rhombohedral Mg7Sr2 (space group R-3m) was studied in r2SCAN, where its unscreened plasma energy of free electrons equals 3.94 eV, its least unscreened plasma energy over polarisations equals 3.67 eV, its lowest plasmon equals 9.76 eV, its plasmonic quality −ε1/ε2 at 633 nm equals 1.2, its sunlight absorbed by an opaque piece equals 24 % and its daylight through a 10 nm film equals 33 %.
cubic Cu6TlO8I (space group Fm-3m) was studied in r2SCAN, where its unscreened plasma energy of free electrons equals 1.65 eV, its sunlight absorbed by an opaque piece equals 70 %, its daylight through a 10 nm film equals 47 % and its mean interband ε2 from 800 to 2500 nm equals 6.9.
cubic BiSn2In (space group Fm-3m) was studied in r2SCAN+rVV10, where its unscreened plasma energy of free electrons equals 10.28 eV, its lowest plasmon equals 12.79 eV, its plasmonic quality −ε1/ε2 at 633 nm equals 0.96, its sunlight absorbed by an opaque piece equals 14 %, its daylight through a 10 nm film equals 11 % and its mean interband ε2 from 800 to 2500 nm equals 34.
cubic InRb4Ge3Br12 (space group Im-3m) was studied in r2SCAN+rVV10, where its unscreened plasma energy of free electrons equals 1.87 eV, its lowest plasmon equals 0.74 eV, its interband onset equals 1.44 eV, its width of clear window above plasmon equals 0.71 eV, its sunlight absorbed by an opaque piece equals 77 % and its daylight through a 10 nm film equals 52 %.
hexagonal Al3Pd2IrHf3 (space group P-62m) was studied in r2SCAN, where its unscreened plasma energy of free electrons equals 3.73 eV, its least unscreened plasma energy over polarisations equals 2.32 eV, its lowest plasmon equals 8.45 eV, its sunlight absorbed by an opaque piece equals 45 %, its daylight through a 10 nm film equals 22 % and its width of hyperbolic range equals 0.00 eV.
Au8Al (space group I4/mmm) was studied in r2SCAN, where its unscreened plasma energy of free electrons equals 7.31 eV, its least unscreened plasma energy over polarisations equals 7.16 eV, its plasmonic quality −ε1/ε2 at 633 nm equals 2.9, its sunlight absorbed by an opaque piece equals 21 %, its daylight through a 10 nm film equals 52 % and its width of hyperbolic range equals 0.00 eV.
Sc6Ru7Al16 (space group Fm-3m) was studied in r2SCAN, where its unscreened plasma energy of free electrons equals 2.56 eV, its lowest plasmon equals 18.53 eV, its plasmonic quality −ε1/ε2 at 633 nm equals 0.26, its sunlight absorbed by an opaque piece equals 41 %, its daylight through a 10 nm film equals 33 % and its mean interband ε2 from 800 to 2500 nm equals 46.
W2Ir3B5 (space group Imm2) was studied in r2SCAN, where its unscreened plasma energy of free electrons equals 4.16 eV, its least unscreened plasma energy over polarisations equals 3.43 eV, its sunlight absorbed by an opaque piece equals 44 %, its daylight through a 10 nm film equals 20 %, its width of hyperbolic range equals 0.00 eV and its mean interband ε2 from 800 to 2500 nm equals 33.
tetragonal AlCaLiSi2 (space group I-4m2) was studied in r2SCAN, where its unscreened plasma energy of free electrons equals 3.03 eV, its least unscreened plasma energy over polarisations equals 2.95 eV, its lowest plasmon equals 14.57 eV, its sunlight absorbed by an opaque piece equals 54 %, its daylight through a 10 nm film equals 23 % and its width of hyperbolic range equals 0.00 eV.
Within r2SCAN, tetragonal Sn3Pt4PdCa2 (space group P-4m2) is found to have a unscreened plasma energy of free electrons of 3.83 eV, a lowest plasmon of 11.67 eV, a plasmonic quality −ε1/ε2 at 633 nm of 0.45, a sunlight absorbed by an opaque piece of 39 %, a daylight through a 10 nm film of 34 % and a width of hyperbolic range of 0.00 eV.
Within r2SCAN, tetragonal Pd5MnP (space group P4/mmm) is found to have a unscreened plasma energy of free electrons of 4.64 eV, a least unscreened plasma energy over polarisations of 4.46 eV, a plasmonic quality −ε1/ε2 at 633 nm of 0.02, a sunlight absorbed by an opaque piece of 41 %, a daylight through a 10 nm film of 19 % and a width of hyperbolic range of 0.00 eV.
trigonal Mg2LaCaGe2 (space group P-3m1) was studied in r2SCAN, where its unscreened plasma energy of free electrons equals 3.33 eV, its least unscreened plasma energy over polarisations equals 1.82 eV, its lowest plasmon equals 13.00 eV, its sunlight absorbed by an opaque piece equals 53 %, its daylight through a 10 nm film equals 26 % and its width of hyperbolic range equals 0.20 eV.